[r²SCAN+SOC] Y3PtIn5 in P-62m: calculated band-gap energy = 0.00 eV
[HSE06] Ca2 N5 W2(001) in C2/m, 22.8 Å slab: calculated band-gap energy = 0.00 eV